Crystal; Symmetry; Case; Method; Remark; Result; lab value
VAsO₅; #129; -; PBEsol+U+D3(BJ)-ATM; -; static dielectric constant κ 16.1; -
CoTlSi; #11; -; HSE06; -; lowest zone-center optical phonon frequency (negative if imaginary) 46.28 cm⁻¹; -
BaIrGe3; I4mm; -; WC; -; density of electronic states g(E) within roughly 0.2 eV on either side of the Fermi level 0.369 states/eV per atom; -
scheelite YNbO₄; -; +2.4% biaxial strain in (001), no Poisson relaxation; PBE0; -; theoretical Eg^dir 6.288 eV; unstrained YNbO4 (C2/c): band gap 4.1 eV
Zr₃PdAu₅Al₃; #44; -; PBEsol; -; mean atomic volume 17.5 Å³/atom; -
RhAsSe; #198; -; evGW@r²SCAN; -; theoretical Eg 1.57 eV; -
MgYAlSn₂; #156; -; PBEsol; -; incompressibility 57 GPa; -
Sc4Au6CuPd; I4mm; -; SCAN; doubtful: it includes the strain energy of another functional's geometry; formation energy per atom -0.95 eV/atom; -
IrRhIn₂; #123; -; r2SCAN; -; "density of electronic states g(E) within roughly 0.4 eV on either side of the Fermi level 0.414 states/eV per atom; maximum phonon frequency at Γ (simulation cell) 205.8 cm⁻¹; enthalpy of mixing ΔH_mix from the Pm3̄m end members RhIn and IrIn -9.966 meV per atom"; -
BeCd₂Zn₂Te₅; #160; -; r2SCAN; -; conduction-band effective mass 0.12 m_0; -
CsRbLi2S2; P4mm; -; r2SCAN; -; theoretical Eg 3.33 eV; -
ordered CdS₀.₄Te₀.₆; #44; -; r²SCAN+D3(BJ)+SOC; doubtful: it includes the strain energy of another functional's geometry; formation energy per atom -0.62 eV/atom; -
KBaBi; #216; with the lattice vectors of KBaSb; PBEsol; -; theoretical Eg 0.77 eV; -
CuAlCOCl₄; #2; -; PET-OMat-S+D3(BJ) (machine-learned potential); -; lowest zone-center optical phonon frequency (negative if imaginary) 35.16 cm⁻¹; -
ordered AlAs₀.₅Sb₀.₅; #156; -; PBEsol; -; formation energy per atom -0.24 eV/atom; -
TaCuNi; #194; -; PBEsol; -; lowest zone-center optical phonon frequency (negative if imaginary) -55.90 cm⁻¹; -